First-principles data

bare β-Si3N4 (0001) surface, surface N atom (bonded to 2 Si, and to C of the adsorbate; 0.3 Å below the adsorbate-free surface's top heavy atom; one of 2 alike) beside intact adsorbed CoCp(CO)2, adsorbed at a surface density of 0.67 × 10¹⁴ per cm²
functional: r2SCAN on r2SCAN+rVV10 geometries
remark: the surface is metastable, as it has a lower form
net Bader charge of the nitrogen atom in the ground state: -1.90 e
Q_Bader of N (final state, incl. core-hole charge): -1.54 e

wurtzite AlN in P6_3mc, no. 186, B–Li complex (B_Al–Li_Al), charge state -2
functional: r²SCAN
atoms-in-molecules (AIM) charge of one nitrogen atom 1.0 Å from the defect's center: -2.31 e
mean Bader charge on 2 N atoms at 2.3 Å from the defect centre: -2.33 e
mean Bader charge on 2 Al atoms at 2.5 Å from the defect centre: 2.39 e
mean Bader charge on 2 N atoms at 2.6 Å from the defect centre: -2.35 e
mean Bader charge on 2 Al atoms at 2.6 Å from the defect centre: 2.39 e
atoms-in-molecules (AIM) charge of one nitrogen atom 3.1 Å from the defect's center: -2.32 e

bare Ir(111) slab, N atom (in C2H6N; bonded to 2 C, and to Ir of the surface) of the adsorbed product of the step Ta(NMe2)5 → Ta(NMe2)4* + NMe2*, adsorbed at a surface density of 0.98 × 10¹⁴ per cm²
functional: r2SCAN on r2SCAN+rVV10 geometries
remark: the product may have lower forms
net Bader charge of the nitrogen atom in the ground state: -1.07 e
Q_Bader of N (final state, incl. core-hole charge): -1.12 e
extra electrons in the adsorbate's Bader volumes with the core hole relative to the ground state (overestimate of charge transfer): 0.81

aminated (001) surface of monoclinic HfO2 with 3.8 bridging NH2 and 3.8 bridging OH groups per nm², surface N atom (bonded to 2 H, and to O of the adsorbate; 1.2 Å above the adsorbate-free surface's top heavy atom) beside reacted atomic O (turned into H2NO (with NH2 from the slab, on Hf)), adsorbed at a surface density of 0.95 × 10¹⁴ per cm²
functional: r2SCAN on r2SCAN+rVV10 geometries
remark: the surface is metastable, as it has a lower form; other products may be lower
net Bader charge of the nitrogen atom in the ground state: -0.60 e
Q_Bader of N (final state, incl. core-hole charge): -0.76 e

h-BN in P6_3/mmc, no. 194, C–Si complex (C_B–Si_B), at the experimental lattice parameters, charge state 0
functional: r²SCAN
atoms-in-molecules (AIM) charge of one nitrogen atom 0.8 Å from the defect's center: -1.85 e
atoms-in-molecules (AIM) charge of one nitrogen atom 1.9 Å from the defect's center: -1.82 e
atoms-in-molecules (AIM) charge of one nitrogen atom 2.0 Å from the defect's center: -2.26 e
mean Bader charge on 2 B atoms at 2.2 Å from the defect centre: 2.22 e
atoms-in-molecules (AIM) charge of one nitrogen atom 2.6 Å from the defect's center: -1.85 e
atoms-in-molecules (AIM) charge of one nitrogen atom 2.7 Å from the defect's center: -2.25 e

TiO2(001) (anatase, hydroxylated, terminal OH at 4.7 nm⁻²), N atom (in C11H24N3Zr; bonded to H, 2 C and Zr) of reacted ZrCp(NMe2)3 (turned into C11H24N3Zr (with H from the slab, on O)), adsorbed at a surface density of 0.78 × 10¹⁴ per cm²
functional: r2SCAN on r2SCAN+rVV10 geometries
remark: the real surface's full reconstruction is left out; other products may be lower
net Bader charge of the nitrogen atom in the ground state: -1.19 e
Q_Bader of N (final state, incl. core-hole charge): -1.20 e
extra electrons in the adsorbate's Bader volumes with the core hole relative to the ground state (overestimate of charge transfer): 0.07